Formula; Space group; System; Theory; Remark; Result
hexagonal La₂O₃; -; substitutional germanium on the lanthanum site (GeLa), charge 0, spin 1/2, about C3v symmetry, nucleus: La with 7 O at 2.39 to 2.74 Å, 5.78 Å from the atom with the most spin, mean of 3 alike; r2SCAN on HSE06 geometries; "this charge is never the stable one; the isotropic part lacks core polarization"; "isotropic ¹³⁹La hyperfine coupling a 8.02 MHz; axial ¹³⁹La hyperfine coupling b (A∥ = a + 2b) 0.50 MHz"
cubic Y2O3; Ia-3; Zr on Y's site, charge -1, on the Y site with 6 O at 2.25 to 2.33 Å, atom: O with 3 Y at 2.19 to 2.28 Å and 1 Zr at 2.74 Å, 2.7 Å from the defect; PBEsol ΔSCF on r2SCAN geometries; such values missed their lab check; core-level O 1s binding-energy shift (relative to the perfect crystal) -0.74 eV